First-principles data

r2SCAN+rVV10 run on Mo2 Ta1 Te6 (space group C2/m) (remark: metallic, and in good metals electrons carry most of the heat) finished: Pugh's ratio B/G = 1.76, longitudinal speed of sound = 2.81 km/s, shear-wave speed c_s = 1.60 km/s, Debye-averaged speed of sound = 1.78 km/s, characteristic Debye temperature Θ = 178 K, minimum lattice thermal conductivity κ_min = 0.38 W/(m·K)
r²SCAN run on Al2 Hf1 Rh3 (space group P4/mmm) (remark: metallic, and in good metals electrons carry most of the heat) finished: Pugh's ratio B/G = 2.14, longitudinal speed of sound = 5.69 km/s, shear-wave speed c_s = 3.05 km/s, Debye-averaged speed of sound = 3.41 km/s, characteristic Debye temperature Θ = 416 K, minimum lattice thermal conductivity κ_min = 1.1 W/(m·K)
r²SCAN run on Ge2 In1 Ni9 (space group P4/mmm) (remark: metallic, and in good metals electrons carry most of the heat) finished: Pugh's ratio B/G = 2.28, longitudinal speed of sound = 5.76 km/s, shear-wave speed c_s = 3.03 km/s, Debye-averaged speed of sound = 3.39 km/s, characteristic Debye temperature Θ = 447 K, minimum lattice thermal conductivity κ_min = 1.3 W/(m·K)
r²SCAN run on F6 Li2 Ru1 (space group P42/mnm) finished: Pugh's ratio B/G = 1.82, longitudinal speed of sound = 4.98 km/s, shear-wave speed c_s = 2.81 km/s, Debye-averaged speed of sound = 3.12 km/s, characteristic Debye temperature Θ = 421 K, minimum lattice thermal conductivity κ_min = 1.2 W/(m·K)
r²SCAN run on Al1 Rh1 Zr1 (space group P-62m) (remark: metallic, and in good metals electrons carry most of the heat) finished: Pugh's ratio B/G = 3.04, longitudinal speed of sound = 5.67 km/s, shear-wave speed c_s = 2.71 km/s, Debye-averaged speed of sound = 3.05 km/s, characteristic Debye temperature Θ = 352 K, minimum lattice thermal conductivity κ_min = 0.93 W/(m·K)
r²SCAN run on VFe2Pt8 (space group C2/m) (remark: metallic, and in good metals electrons carry most of the heat) finished: Pugh's ratio B/G = 2.71, longitudinal speed of sound = 4.45 km/s, shear-wave speed c_s = 2.21 km/s, Debye-averaged speed of sound = 2.48 km/s, characteristic Debye temperature Θ = 302 K, minimum lattice thermal conductivity κ_min = 0.82 W/(m·K)
r²SCAN run on Ge3 Ti4 W1 (space group I4/mcm) (remark: metallic, and in good metals electrons carry most of the heat) finished: Pugh's ratio B/G = 1.89, longitudinal speed of sound = 5.99 km/s, shear-wave speed c_s = 3.33 km/s, Debye-averaged speed of sound = 3.71 km/s, characteristic Debye temperature Θ = 442 K, minimum lattice thermal conductivity κ_min = 1.1 W/(m·K)
r²SCAN run on Dy3Tl5 (space group Cmcm) (remark: metallic, and in good metals electrons carry most of the heat) finished: Pugh's ratio B/G = 2.59, longitudinal speed of sound = 2.82 km/s, shear-wave speed c_s = 1.42 km/s, Debye-averaged speed of sound = 1.60 km/s, characteristic Debye temperature Θ = 160 K, minimum lattice thermal conductivity κ_min = 0.36 W/(m·K)
r²SCAN run on As1 Rh1 Sc1 (space group P-62m) (remark: metallic, and in good metals electrons carry most of the heat) finished: Pugh's ratio B/G = 2.38, longitudinal speed of sound = 5.71 km/s, shear-wave speed c_s = 2.96 km/s, Debye-averaged speed of sound = 3.31 km/s, characteristic Debye temperature Θ = 389 K, minimum lattice thermal conductivity κ_min = 1.0 W/(m·K)
r²SCAN run on Ba2 Cu2 La1 O8 Ta1 (space group P4/mmm) finished: Pugh's ratio B/G = 1.76, longitudinal speed of sound = 5.75 km/s, shear-wave speed c_s = 3.27 km/s, Debye-averaged speed of sound = 3.63 km/s, characteristic Debye temperature Θ = 453 K, minimum lattice thermal conductivity κ_min = 1.2 W/(m·K)
r2SCAN+rVV10 run on Ba4 P4 Si1 (space group P-43n) finished: Pugh's ratio B/G = 1.97, longitudinal speed of sound = 4.25 km/s, shear-wave speed c_s = 2.34 km/s, Debye-averaged speed of sound = 2.60 km/s, characteristic Debye temperature Θ = 248 K, minimum lattice thermal conductivity κ_min = 0.51 W/(m·K)
r2SCAN+rVV10 run on PtC6N4H12Cl2 (space group P-1) finished: Pugh's ratio B/G = 2.05, longitudinal speed of sound = 2.91 km/s, shear-wave speed c_s = 1.58 km/s, Debye-averaged speed of sound = 1.77 km/s, characteristic Debye temperature Θ = 239 K, minimum lattice thermal conductivity κ_min = 0.70 W/(m·K)
r²SCAN run on Ca3LaAu4 (space group Im-3m) (remark: metallic, and in good metals electrons carry most of the heat) finished: Pugh's ratio B/G = 2.69, longitudinal speed of sound = 3.21 km/s, shear-wave speed c_s = 1.60 km/s, Debye-averaged speed of sound = 1.80 km/s, characteristic Debye temperature Θ = 185 K, minimum lattice thermal conductivity κ_min = 0.43 W/(m·K)
r2SCAN+rVV10 run on C11H12O2S2 (space group P21) finished: Pugh's ratio B/G = 2.92, longitudinal speed of sound = 3.24 km/s, shear-wave speed c_s = 1.57 km/s, Debye-averaged speed of sound = 1.77 km/s, characteristic Debye temperature Θ = 246 K, minimum lattice thermal conductivity κ_min = 0.77 W/(m·K)
r²SCAN run on Au1 Ge2 Zr1 (space group I4/mmm) (remark: metallic, and in good metals electrons carry most of the heat) finished: Pugh's ratio B/G = 2.29, longitudinal speed of sound = 4.43 km/s, shear-wave speed c_s = 2.33 km/s, Debye-averaged speed of sound = 2.60 km/s, characteristic Debye temperature Θ = 295 K, minimum lattice thermal conductivity κ_min = 0.73 W/(m·K)
r²SCAN run on Ge2 Rh9 Sn3 Y3 (space group P-62m) (remark: metallic, and in good metals electrons carry most of the heat) finished: Pugh's ratio B/G = 2.21, longitudinal speed of sound = 5.21 km/s, shear-wave speed c_s = 2.77 km/s, Debye-averaged speed of sound = 3.09 km/s, characteristic Debye temperature Θ = 357 K, minimum lattice thermal conductivity κ_min = 0.90 W/(m·K)